First-principles data

* CaTiGeO5 (Cc): DFT (r2SCAN) density 4.12 g/cm³, energy above competing phases -16 meV/atom, cohesive energy 5.97 eV/atom
* LuScS₂ (P6₃/mmc): DFT (r2SCAN) density 6.29 g/cm³, energy above competing phases 35 meV/atom, cohesive energy 5.63 eV/atom, states at Fermi level 0.20 per eV per atom
* YScBr₆ (R3): r2SCAN+D4 density 3.87 g/cm³, energy above competing phases 4 meV/atom
* Cu₂BeSiS₄ (I4̄): DFT (r2SCAN) density 3.67 g/cm³, energy above competing phases -14 meV/atom, cohesive energy 4.25 eV/atom